With RPBE, we obtain for an unsaturated bond on Ge coordinated by three O atoms close to where nitrided GeO2 meets the Ge(001) surface (5.1 Å into the amorphous GeO2 from interface 1, total charge 0, reaction: Ge• + HF → Ge-F + H) (remark: one path at one site in one model; the released atom ends up bonded, not free; not checked against measurements) a forward barrier of 1.69 eV, a reverse barrier of 1.57 eV and a reaction energy (final less initial state) of 0.12 eV.